Computed values

HISS predicts that B substituting for C (site 1 of 4) in Hf7TiC8 (space group P4/mmm) (1 in 16) has a density of electronic states g(E) within roughly 0.4 eV on either side of the Fermi level of 0.115 states/eV per atom.
DFT (PBEsol) predicts that Cu2CaAsSb (space group P3m1, No. 156) has a density of electronic states g(E) within roughly 0.4 eV on either side of the Fermi level of 0.453 states/eV per atom.
DFT (r2SCAN) predicts that La4ZrTi3Si4 (space group I-42m) has a density of electronic states g(E) within roughly 0.4 eV on either side of the Fermi level of 1.116 states/eV per atom and an excess enthalpy over a mechanical mixture of P4/nmm LaZrSi and P4/nmm LaTiSi of 8.477 meV per atom.
hybrid DFT (HSE06) gives PdNi3GeSi (space group P3m1) a density of electronic states g(E) within roughly 0.4 eV on either side of the Fermi level of 0.327 states/eV per atom.
DFT (r2SCAN) predicts that Ca substituting for Ir in NbIr (space group P4/mmm) (1 in 16) has a density of electronic states g(E) within roughly 0.4 eV on either side of the Fermi level of 0.723 states/eV per atom.
rSCAN predicts that InPd2Pt (space group P4/mmm, No. 123) has a density of electronic states g(E) within roughly 0.4 eV on either side of the Fermi level of 0.726 states/eV per atom.
DFT (r2SCAN) predicts that a neutral Sb vacancy defect (v_Sb) in a sheet of Cu2Sb2Se5 (supercell of 36 atoms) has a density of electronic states g(E) within roughly 0.4 eV on either side of the Fermi level of 0.451 states/eV per atom.
DFT (PBEsol) predicts that a Li-on-Pd substitution (Li_Pd) (next to 7 Ga, 1 Hf and 6 Pd) in Ga2Pd3Hf (space group P-3m1, No. 164) (1-in-18 replacement) has a density of electronic states g(E) within roughly 0.4 eV on either side of the Fermi level of 0.448 states/eV per atom.
DFT (r2SCAN) predicts that a Re-on-Au substitution (Re_Au) in Au2Nb (space group P6/mmm, No. 191) (with 5.56% rhenium) has a density of electronic states g(E) within roughly 0.4 eV on either side of the Fermi level of 0.437 states/eV per atom.
r2SCAN+D3(BJ) predicts that an In-on-Hf substitution (In_Hf) in ordered Hf0.5Ti0.5Te2 (space group P2/m, No. 10) (1-in-4 replacement) has a density of electronic states g(E) within roughly 0.4 eV on either side of the Fermi level of 0.338 states/eV per atom.
DFT (PBEsol) gives YCu6Ge2 (space group P4/mmm) a density of electronic states g(E) within roughly 0.4 eV on either side of the Fermi level of 0.323 states/eV per atom.
DFT (r2SCAN) gives an Au-on-Ir substitution (Au_Ir) (site 3 of 3) in Ir3Ru (space group C2/m, No. 12) (1-in-24 replacement) a density of electronic states g(E) within roughly 0.4 eV on either side of the Fermi level of 0.885 states/eV per atom.
SOGGA gives Zr substituting for Nb (4-fold site) in Nb3S (space group C2) (1 in 24) a density of electronic states g(E) within roughly 0.4 eV on either side of the Fermi level of 0.664 states/eV per atom.
rMS-RPBEl predicts that Ru4Ta3Sc (space group P4/mmm, No. 123) has a density of electronic states g(E) within roughly 0.4 eV on either side of the Fermi level of 0.932 states/eV per atom.
HSE12s gives a neutral Ga vacancy defect (v_Ga) in GaAuCa2 (space group P4/mmm, No. 123) (supercell of 32 atoms) a density of electronic states g(E) within roughly 0.4 eV on either side of the Fermi level of 0.497 states/eV per atom.
HISS gives InCuPd4 (space group C2/m, No. 12) a density of electronic states g(E) within roughly 0.4 eV on either side of the Fermi level of 0.244 states/eV per atom.
DFT (PBEsol) gives Os substituting for Fe (next to 8 Al) in Fe4GaAl3 (space group Pmmm) (1 in 16) a density of electronic states g(E) within roughly 0.4 eV on either side of the Fermi level of 1.063 states/eV per atom, a degree of spin polarisation around E_F of -57.04 %, a total spin magnetic moment of the cell of 10.98 Bohr magnetons and a largest single-site spin moment (m_max) of 1.035 Bohr magnetons.
vdW-DF3-opt2 predicts that FeSc2SiGe (space group C2/m, No. 12) has a density of electronic states g(E) within roughly 0.4 eV on either side of the Fermi level of 0.678 states/eV per atom.
optB88-vdW gives a Cu-on-Ni substitution (Cu_Ni) in NiNbHfGe2 (space group C2/m, No. 12) (1-in-6 replacement) a density of electronic states g(E) within roughly 0.4 eV on either side of the Fermi level of 0.487 states/eV per atom.
TM gives BaCaPt2Ga2 (space group P-3m1) a density of electronic states g(E) within roughly 0.4 eV on either side of the Fermi level of 0.605 states/eV per atom.
rVV10 gives AgP2F12 (space group P-1, No. 2) (remark: doubtful: the average over energy may be far from the value at the Fermi level itself, and can even change the other way) a density of electronic states g(E) within roughly 0.4 eV on either side of the Fermi level of 0.222 states/eV per atom.
optB88-vdW gives a neutral Mg vacancy defect (v_Mg) (4-fold site) in BiPdMg4 (space group C2/c, No. 15) (supercell of 24 atoms) a density of electronic states g(E) within roughly 0.4 eV on either side of the Fermi level of 0.335 states/eV per atom.
DFT (r2SCAN) gives a neutral Hf vacancy defect (v_Hf) in Ti2HfN3 (space group P4/nmm, No. 129) (supercell of 48 atoms) a density of electronic states g(E) within roughly 0.4 eV on either side of the Fermi level of 0.348 states/eV per atom.
r2SCAN+SOC predicts that a La-on-Sr substitution (La_Sr) (8-fold site) in In3Sr5 (space group Fmmm, No. 69) (1-in-20 replacement) has a density of electronic states g(E) within roughly 0.4 eV on either side of the Fermi level of 0.972 states/eV per atom.